Calculated properties

Ti7CN6 in C2/m, #12, neutral titanium vacancy (site 3 of 4), calculated in a cell of 42 atoms by optB86b-vdW → density of states N(E) averaged over approximately E_F ± 0.4 eV 0.338 states/eV per atom
W2Rh3Zn in P4/mmm, #123, neutral antisite zinc on the rhodium sublattice (next to 4 Rh, 4 W and 4 Zn), calculated in a cell of 24 atoms by DFT-LDA → density of states N(E) averaged over approximately E_F ± 0.4 eV 0.516 states/eV per atom
VRh6Al in P4/mmm, #123, nickel substitutional on rhodium (site 2 of 2), 1/24 substitution by DFT (PBEsol) → density of states N(E) averaged over approximately E_F ± 0.4 eV 0.835 states/eV per atom
Hf3Ti4C2N5 in R3m, O substituting for N (site 2 of 5), 6.67% O by r²SCAN+D3(BJ)-ATM → density of states N(E) averaged over approximately E_F ± 0.4 eV 0.314 states/eV per atom
NbO-type MoN, neutral nitrogen vacancy, calculated in a cell of 24 atoms by r2SCAN meta-GGA → density of states N(E) averaged over approximately E_F ± 0.4 eV 0.429 states/eV per atom
Ta2MoSi2C5 in P3m1, #156, boron substitutional on silicon (site 1 of 2), 1/8 substitution by rev-vdW-DF2 → density of states N(E) averaged over approximately E_F ± 0.4 eV 0.428 states/eV per atom
Nb2GaC in R-3m, #166, cadmium substitutional on gallium, 1/7 substitution by DFT (PBEsol) → density of states N(E) averaged over approximately E_F ± 0.4 eV 0.435 states/eV per atom
BaCu2In in R-3m, #166 by BEEF-vdW → density of states N(E) averaged over approximately E_F ± 0.4 eV 0.548 states/eV per atom
BaCaCuBiO5 in P4mm, #99, neutral calcium vacancy, calculated in a cell of 36 atoms by HSE06 hybrid DFT → density of states N(E) averaged over approximately E_F ± 0.4 eV 0.073 states/eV per atom
V7Mo in R-3m, #166, iron substitutional on molybdenum, 1/4 substitution by MS-PBEl → density of states N(E) averaged over approximately E_F ± 0.4 eV 1.377 states/eV per atom
filled β-Mn-type Mo3Ni2N, sulfur substitutional on nitrogen, 1/4 substitution by r²SCAN+rVV10 → density of states N(E) averaged over approximately E_F ± 0.4 eV 0.639 states/eV per atom
AgCu2O4 in C2/c, #15 by vdW-DF2 → density of states N(E) averaged over approximately E_F ± 0.4 eV 0.414 states/eV per atom